First-principles data

binary-encounter-Bethe (BEB) theory on G0W0 levels//ωB97X-D3(BJ) predicts that gaseous PH(OH) (name: hydrido(hydroxo)phosphorus) (remark: not checked against measurements) has an electron collisional ionisation rate coefficient in a Maxwellian plasma with kT_e = 2 eV of 2.5e-16 m³/s, an electron collisional ionisation rate coefficient in a Maxwellian plasma with kT_e = 3 eV of 1.7e-15 m³/s, an electron collisional ionisation rate coefficient in a Maxwellian plasma with kT_e = 5 eV of 9.5e-15 m³/s and an electron collisional ionisation rate coefficient in a Maxwellian plasma with kT_e = 10 eV of 4.5e-14 m³/s.
binary-encounter-Bethe (BEB) theory on G0W0 levels//ωB97X-D3(BJ) predicts that gaseous P(vinyl)3 (name: trivinylphosphine) (remark: not checked against measurements) has an electron collisional ionisation rate coefficient in a Maxwellian plasma with kT_e = 2 eV of 7.5e-16 m³/s, an electron collisional ionisation rate coefficient in a Maxwellian plasma with kT_e = 3 eV of 5.3e-15 m³/s, an electron collisional ionisation rate coefficient in a Maxwellian plasma with kT_e = 5 eV of 3.1e-14 m³/s and an electron collisional ionisation rate coefficient in a Maxwellian plasma with kT_e = 10 eV of 1.5e-13 m³/s.
binary-encounter-Bethe (BEB) theory on G0W0 levels//ωB97X-D3(BJ) gives gaseous (CH2SiH2)3 (name: 1,3,5-trisilacyclohexane) (remark: not checked against measurements) an electron collisional ionisation rate coefficient in a Maxwellian plasma with kT_e = 2 eV of 4.7e-16 m³/s, an electron collisional ionisation rate coefficient in a Maxwellian plasma with kT_e = 3 eV of 4.3e-15 m³/s, an electron collisional ionisation rate coefficient in a Maxwellian plasma with kT_e = 5 eV of 3e-14 m³/s and an electron collisional ionisation rate coefficient in a Maxwellian plasma with kT_e = 10 eV of 1.6e-13 m³/s.
binary-encounter-Bethe (BEB) theory on G0W0 levels//ωB97X-D3(BJ) gives gaseous isoprene (name: 2-methyl-1,3-butadiene) (remark: not checked against measurements) an electron collisional ionisation rate coefficient in a Maxwellian plasma with kT_e = 2 eV of 3.6e-16 m³/s, an electron collisional ionisation rate coefficient in a Maxwellian plasma with kT_e = 3 eV of 2.8e-15 m³/s, an electron collisional ionisation rate coefficient in a Maxwellian plasma with kT_e = 5 eV of 1.8e-14 m³/s and an electron collisional ionisation rate coefficient in a Maxwellian plasma with kT_e = 10 eV of 9.2e-14 m³/s.
binary-encounter-Bethe (BEB) theory on G0W0 levels//ωB97X-D3(BJ) predicts that gaseous AlMe(nBu) (name: butyl(methyl)aluminium) (remark: not checked against measurements) has an electron collisional ionisation rate coefficient in a Maxwellian plasma with kT_e = 2 eV of 1e-15 m³/s, an electron collisional ionisation rate coefficient in a Maxwellian plasma with kT_e = 3 eV of 6e-15 m³/s, an electron collisional ionisation rate coefficient in a Maxwellian plasma with kT_e = 5 eV of 3.2e-14 m³/s and an electron collisional ionisation rate coefficient in a Maxwellian plasma with kT_e = 10 eV of 1.5e-13 m³/s.
binary-encounter-Bethe (BEB) theory on G0W0 levels//ωB97X-D3(BJ) predicts that gaseous SnMe(OMe) (name: methoxo(methyl)tin) (remark: not checked against measurements) has an electron collisional ionisation rate coefficient in a Maxwellian plasma with kT_e = 2 eV of 5.7e-16 m³/s, an electron collisional ionisation rate coefficient in a Maxwellian plasma with kT_e = 3 eV of 3.8e-15 m³/s, an electron collisional ionisation rate coefficient in a Maxwellian plasma with kT_e = 5 eV of 2.1e-14 m³/s and an electron collisional ionisation rate coefficient in a Maxwellian plasma with kT_e = 10 eV of 9.8e-14 m³/s.
binary-encounter-Bethe (BEB) theory on G0W0 levels//ωB97X-D3(BJ) gives gaseous MgCpH (name: (cyclopentadienyl)hydridomagnesium) (remark: not checked against measurements) an electron collisional ionisation rate coefficient in a Maxwellian plasma with kT_e = 2 eV of 6.8e-16 m³/s, an electron collisional ionisation rate coefficient in a Maxwellian plasma with kT_e = 3 eV of 4.7e-15 m³/s, an electron collisional ionisation rate coefficient in a Maxwellian plasma with kT_e = 5 eV of 2.6e-14 m³/s and an electron collisional ionisation rate coefficient in a Maxwellian plasma with kT_e = 10 eV of 1.2e-13 m³/s.
binary-encounter-Bethe (BEB) theory on G0W0 levels//ωB97X-D3(BJ) predicts that gaseous TiCl3(NCO) (name: trichloro(isocyanato)titanium) (remark: not checked against measurements) has an electron collisional ionisation rate coefficient in a Maxwellian plasma with kT_e = 2 eV of 2.4e-16 m³/s, an electron collisional ionisation rate coefficient in a Maxwellian plasma with kT_e = 3 eV of 2.5e-15 m³/s, an electron collisional ionisation rate coefficient in a Maxwellian plasma with kT_e = 5 eV of 2e-14 m³/s and an electron collisional ionisation rate coefficient in a Maxwellian plasma with kT_e = 10 eV of 1.1e-13 m³/s.
binary-encounter-Bethe (BEB) theory on G0W0 levels//ωB97X-D3(BJ) gives gaseous HfF(NMe2)3 (name: tris(dimethylamido)fluorohafnium) (remark: not checked against measurements) an electron collisional ionisation rate coefficient in a Maxwellian plasma with kT_e = 2 eV of 1.1e-15 m³/s, an electron collisional ionisation rate coefficient in a Maxwellian plasma with kT_e = 3 eV of 7.4e-15 m³/s, an electron collisional ionisation rate coefficient in a Maxwellian plasma with kT_e = 5 eV of 4.4e-14 m³/s and an electron collisional ionisation rate coefficient in a Maxwellian plasma with kT_e = 10 eV of 2.2e-13 m³/s.
binary-encounter-Bethe (BEB) theory on G0W0 levels//ωB97X-D3(BJ) gives gaseous Fe(OH)(Me-amd) (name: (N,N'-dimethylacetamidinato)(hydroxo)iron) (remark: not checked against measurements) an electron collisional ionisation rate coefficient in a Maxwellian plasma with kT_e = 2 eV of 7.3e-16 m³/s, an electron collisional ionisation rate coefficient in a Maxwellian plasma with kT_e = 3 eV of 4.9e-15 m³/s, an electron collisional ionisation rate coefficient in a Maxwellian plasma with kT_e = 5 eV of 2.9e-14 m³/s and an electron collisional ionisation rate coefficient in a Maxwellian plasma with kT_e = 10 eV of 1.4e-13 m³/s.
binary-encounter-Bethe (BEB) theory on G0W0 levels//ωB97X-D3(BJ) predicts that gaseous GaMe2(Me-amd) (name: (N,N'-dimethylacetamidinato)dimethylgallium) (remark: not checked against measurements) has an electron collisional ionisation rate coefficient in a Maxwellian plasma with kT_e = 2 eV of 8.4e-16 m³/s, an electron collisional ionisation rate coefficient in a Maxwellian plasma with kT_e = 3 eV of 5.9e-15 m³/s, an electron collisional ionisation rate coefficient in a Maxwellian plasma with kT_e = 5 eV of 3.6e-14 m³/s and an electron collisional ionisation rate coefficient in a Maxwellian plasma with kT_e = 10 eV of 1.8e-13 m³/s.
binary-encounter-Bethe (BEB) theory on G0W0 levels//ωB97X-D3(BJ) gives gaseous ZrCl3(NSi2H6) (name: trichloro(disilylamido)zirconium) (remark: not checked against measurements) an electron collisional ionisation rate coefficient in a Maxwellian plasma with kT_e = 2 eV of 4.4e-16 m³/s, an electron collisional ionisation rate coefficient in a Maxwellian plasma with kT_e = 3 eV of 4.4e-15 m³/s, an electron collisional ionisation rate coefficient in a Maxwellian plasma with kT_e = 5 eV of 3.3e-14 m³/s and an electron collisional ionisation rate coefficient in a Maxwellian plasma with kT_e = 10 eV of 1.8e-13 m³/s.
binary-encounter-Bethe (BEB) theory on G0W0 levels//ωB97X-D3(BJ) predicts that gaseous SiF3(OSiMe3) (name: trifluoro(trimethylsiloxy)silane) (remark: not checked against measurements) has an electron collisional ionisation rate coefficient in a Maxwellian plasma with kT_e = 2 eV of 1.7e-16 m³/s, an electron collisional ionisation rate coefficient in a Maxwellian plasma with kT_e = 3 eV of 1.9e-15 m³/s, an electron collisional ionisation rate coefficient in a Maxwellian plasma with kT_e = 5 eV of 1.6e-14 m³/s and an electron collisional ionisation rate coefficient in a Maxwellian plasma with kT_e = 10 eV of 1e-13 m³/s.
binary-encounter-Bethe (BEB) theory on G0W0 levels//ωB97X-D3(BJ) predicts that gaseous InH2(NHMe) (name: dihydrido(methylamido)indium) (remark: not checked against measurements) has an electron collisional ionisation rate coefficient in a Maxwellian plasma with kT_e = 2 eV of 4.2e-16 m³/s, an electron collisional ionisation rate coefficient in a Maxwellian plasma with kT_e = 3 eV of 2.9e-15 m³/s, an electron collisional ionisation rate coefficient in a Maxwellian plasma with kT_e = 5 eV of 1.7e-14 m³/s and an electron collisional ionisation rate coefficient in a Maxwellian plasma with kT_e = 10 eV of 8.1e-14 m³/s.
binary-encounter-Bethe (BEB) theory on G0W0 levels//ωB97X-D3(BJ) predicts that gaseous AlCl2(OSiMe3) (name: dichloro(trimethylsiloxo)aluminium) (remark: not checked against measurements) has an electron collisional ionisation rate coefficient in a Maxwellian plasma with kT_e = 2 eV of 3.5e-16 m³/s, an electron collisional ionisation rate coefficient in a Maxwellian plasma with kT_e = 3 eV of 3.6e-15 m³/s, an electron collisional ionisation rate coefficient in a Maxwellian plasma with kT_e = 5 eV of 2.8e-14 m³/s and an electron collisional ionisation rate coefficient in a Maxwellian plasma with kT_e = 10 eV of 1.6e-13 m³/s.
binary-encounter-Bethe (BEB) theory on G0W0 levels//ωB97X-D3(BJ) gives gaseous Mo(SiH3)F5 (name: pentafluoro(silyl)molybdenum) (remark: not checked against measurements) an electron collisional ionisation rate coefficient in a Maxwellian plasma with kT_e = 2 eV of 1e-16 m³/s, an electron collisional ionisation rate coefficient in a Maxwellian plasma with kT_e = 3 eV of 1.2e-15 m³/s, an electron collisional ionisation rate coefficient in a Maxwellian plasma with kT_e = 5 eV of 1.1e-14 m³/s and an electron collisional ionisation rate coefficient in a Maxwellian plasma with kT_e = 10 eV of 7.3e-14 m³/s.
binary-encounter-Bethe (BEB) theory on Hartree-Fock orbitals with an ωB97M-V threshold gives gaseous CoCl2(thf) (name: dichloro(tetrahydrofuran)cobalt) (remark: not checked against measurements) an electron collisional ionisation rate coefficient in a Maxwellian plasma with kT_e = 2 eV of 3.3e-16 m³/s, an electron collisional ionisation rate coefficient in a Maxwellian plasma with kT_e = 3 eV of 3.1e-15 m³/s, an electron collisional ionisation rate coefficient in a Maxwellian plasma with kT_e = 5 eV of 2.2e-14 m³/s and an electron collisional ionisation rate coefficient in a Maxwellian plasma with kT_e = 10 eV of 1.2e-13 m³/s.
binary-encounter-Bethe (BEB) theory on G0W0 levels//ωB97X-D3(BJ) gives gaseous Se(NHMe)(NEtMe) (name: (ethylmethylamido)(methylamido)selenium) (remark: not checked against measurements) an electron collisional ionisation rate coefficient in a Maxwellian plasma with kT_e = 2 eV of 8.7e-16 m³/s, an electron collisional ionisation rate coefficient in a Maxwellian plasma with kT_e = 3 eV of 5.8e-15 m³/s, an electron collisional ionisation rate coefficient in a Maxwellian plasma with kT_e = 5 eV of 3.3e-14 m³/s and an electron collisional ionisation rate coefficient in a Maxwellian plasma with kT_e = 10 eV of 1.6e-13 m³/s.
binary-encounter-Bethe (BEB) theory on G0W0 levels//ωB97X-D3(BJ) gives gaseous SiF3(SH) (name: trifluoro(sulfanyl)silane) (remark: not checked against measurements) an electron collisional ionisation rate coefficient in a Maxwellian plasma with kT_e = 2 eV of 8.7e-17 m³/s, an electron collisional ionisation rate coefficient in a Maxwellian plasma with kT_e = 3 eV of 9.1e-16 m³/s, an electron collisional ionisation rate coefficient in a Maxwellian plasma with kT_e = 5 eV of 7.5e-15 m³/s and an electron collisional ionisation rate coefficient in a Maxwellian plasma with kT_e = 10 eV of 4.8e-14 m³/s.
binary-encounter-Bethe (BEB) theory on G0W0 levels//ωB97X-D3(BJ) gives gaseous AlCl2Br (name: bromodichloroaluminium) (remark: not checked against measurements) an electron collisional ionisation rate coefficient in a Maxwellian plasma with kT_e = 2 eV of 2.3e-16 m³/s, an electron collisional ionisation rate coefficient in a Maxwellian plasma with kT_e = 3 eV of 2.4e-15 m³/s, an electron collisional ionisation rate coefficient in a Maxwellian plasma with kT_e = 5 eV of 1.8e-14 m³/s and an electron collisional ionisation rate coefficient in a Maxwellian plasma with kT_e = 10 eV of 9.6e-14 m³/s.
binary-encounter-Bethe (BEB) theory on G0W0 levels//ωB97X-D3(BJ) gives gaseous Al(O2CH)2 (name: bis(formato)aluminium) (remark: not checked against measurements) an electron collisional ionisation rate coefficient in a Maxwellian plasma with kT_e = 2 eV of 3.9e-16 m³/s, an electron collisional ionisation rate coefficient in a Maxwellian plasma with kT_e = 3 eV of 2.5e-15 m³/s, an electron collisional ionisation rate coefficient in a Maxwellian plasma with kT_e = 5 eV of 1.5e-14 m³/s and an electron collisional ionisation rate coefficient in a Maxwellian plasma with kT_e = 10 eV of 7.7e-14 m³/s.
binary-encounter-Bethe (BEB) theory on G0W0 levels//ωB97X-D3(BJ) gives gaseous BMe(NH2)2 (name: diamino(methyl)borane) (remark: not checked against measurements) an electron collisional ionisation rate coefficient in a Maxwellian plasma with kT_e = 2 eV of 2.6e-16 m³/s, an electron collisional ionisation rate coefficient in a Maxwellian plasma with kT_e = 3 eV of 2.1e-15 m³/s, an electron collisional ionisation rate coefficient in a Maxwellian plasma with kT_e = 5 eV of 1.4e-14 m³/s and an electron collisional ionisation rate coefficient in a Maxwellian plasma with kT_e = 10 eV of 7.3e-14 m³/s.
binary-encounter-Bethe (BEB) theory on G0W0 levels//ωB97X-D3(BJ) gives gaseous RuCl3(OH) (name: trichloro(hydroxo)ruthenium) (remark: not checked against measurements) an electron collisional ionisation rate coefficient in a Maxwellian plasma with kT_e = 2 eV of 3.7e-16 m³/s, an electron collisional ionisation rate coefficient in a Maxwellian plasma with kT_e = 3 eV of 3.3e-15 m³/s, an electron collisional ionisation rate coefficient in a Maxwellian plasma with kT_e = 5 eV of 2.3e-14 m³/s and an electron collisional ionisation rate coefficient in a Maxwellian plasma with kT_e = 10 eV of 1.2e-13 m³/s.
binary-encounter-Bethe (BEB) theory on G0W0 levels//ωB97X-D3(BJ) predicts that gaseous AsMe3 (name: trimethylarsine) (remark: not checked against measurements) has an electron collisional ionisation rate coefficient in a Maxwellian plasma with kT_e = 2 eV of 5.1e-16 m³/s, an electron collisional ionisation rate coefficient in a Maxwellian plasma with kT_e = 3 eV of 3.7e-15 m³/s, an electron collisional ionisation rate coefficient in a Maxwellian plasma with kT_e = 5 eV of 2.2e-14 m³/s and an electron collisional ionisation rate coefficient in a Maxwellian plasma with kT_e = 10 eV of 1.1e-13 m³/s.